According to HSE, a neutral Li interstitial in Ga4NAs3 (Amm2) (32-atom cell) has a DOS near E$_F$ (about ±0.4 eV) of 0.075 states/eV per atom.
According to GGA-PBEsol, Cd substituting for Mg (next to 6 Mg, 4 Sr and 2 Zn) in SrMg4Zn (Pmma) (1 in 16) has a DOS near E$_F$ (about ±0.4 eV) of 0.487 states/eV per atom.
At the HISS level, a neutral carbon vacancy (V$_{C}$) in AlCTa$_2$ (R3m, no. 160) (28 atoms/cell) shows a DOS near E$_F$ (about ±0.4 eV) of 0.243 states/eV per atom.
According to HSE, neutral antimony on the indium site (Sb$_{In}$) (site 3 of 5) in As$_2$Ga$_2$In$_5$Sb$_5$ (R3m, no. 160) (42 atoms/cell) has a DOS near E$_F$ (about ±0.4 eV) of 0.075 states/eV per atom.
At the r²SCAN level, a neutral silver vacancy (V$_{Ag}$) (site 4 of 5) in Ag$_7$Au$_5$ (Pmm2, no. 25) (36 atoms/cell) shows a DOS near E$_F$ (about ±0.4 eV) of 0.268 states/eV per atom.
According to HSE, a neutral aluminum vacancy (V$_{Al}$) in AlFr$_2$Sb$_2$ (C2/c, no. 15) (30 atoms/cell) has a DOS near E$_F$ (about ±0.4 eV) of 0.450 states/eV per atom.
According to optB88-vdW, WGe2 (P6222) has a DOS near E$_F$ (about ±0.4 eV) of 0.367 states/eV per atom.
At the LDA level, BiGaSn$_2$ (I-42d, no. 122) shows a DOS near E$_F$ (about ±0.4 eV) of 0.186 states/eV per atom.
At the HSE level, zinc incorporated on the gold sublattice (Zn$_{Au}$) (8-fold site) in Ag$_2$Au$_9$Sr$_3$ (C2/m, no. 12) (on 1 of 18 sublattice sites) shows a DOS near E$_F$ (about ±0.4 eV) of 0.250 states/eV per atom.
At the GGA-PBEsol level, Lu$_2$Ni$_2$Sn (P4/mbm, no. 127) shows a DOS near E$_F$ (about ±0.4 eV) of 0.622 states/eV per atom.
According to BEEF-vdW, a neutral zinc vacancy (V$_{Zn}$) in GaY$_3$Zn$_2$ (P-3m1, no. 164) (36 atoms/cell) has a DOS near E$_F$ (about ±0.4 eV) of 0.831 states/eV per atom.
At the r²SCAN level, ruthenium incorporated on the iron sublattice (Ru$_{Fe}$) (next to 2 Al and 12 Fe) in AlFe$_3$ (P4/mmm, no. 123) (on 1 of 24 sublattice sites) shows a DOS near E$_F$ (about ±0.4 eV) of 0.532 states/eV per atom, a spin polarisation of the electronic states near the Fermi level of -32.33 %, a net spin magnetic moment per cell of 58.51 μB and a maximum local spin moment of 2.777 μB.